BEEF-vdW predicts that the (100) surface of YRh2Ga2 [P4/nmm] (8.4 Å film) (remark: doubtful: it includes the strain energy of another functional's geometry) has a surface energy of 1.3 J/m2.

r2SCAN meta-GGA predicts that a (100) slab of TaBa2S2Se2 [No. 139] (4.8 Å film) has a surface energy of 0.5 J/m2.

PET-OMat-S (machine-learned potential) predicts that the (110) surface of M-YTaO4 [C2/c] (14.2 Å film) has a surface energy of 1.0 J/m2.

r²SCAN+rVV10 predicts that a (100) slab of Zn2Cd3Se2Te3 [No. 44] (6.5 Å film) has a surface energy of 0.4 J/m2.

r²SCAN+SOC predicts that the (10-10) surface of SrAgIn [P-62m] (6.7 Å film) (remark: doubtful: it includes the strain energy of another functional's geometry) has a surface energy of 0.7 J/m2.

SevenNet-l3i5 (machine-learned potential) predicts that a (001) slab of Pu [No. 70] (10.5 Å film) has a surface energy of 1.1 J/m2.

DFT (PBEsol) predicts that a (001) slab of ULiN2 [No. 141] (11.0 Å film) has a surface energy of 0.9 J/m2.

SG4 gives the (110) surface of Ni4ZnAl3 [P4/mmm] (10.1 Å film) (remark: doubtful: it includes the strain energy of another functional's geometry) a surface energy of 1.9 J/m2.

r2SCAN meta-GGA gives a (010) slab of PdTiSi [No. 62] (5.6 Å film) a surface energy of 2.3 J/m2.

r2SCAN meta-GGA predicts that a (101) slab of Zr5Te4 [No. 87] (14.3 Å film) has a surface energy of 1.2 J/m2.

r²SCAN+rVV10 gives a (11-20) slab of NiZrGe [No. 186] (8.1 Å film) a surface energy of 2.5 J/m2.

r2SCAN meta-GGA gives a (100) slab of PtSr2I [No. 11] (12.3 Å film) a surface energy of 0.3 J/m2.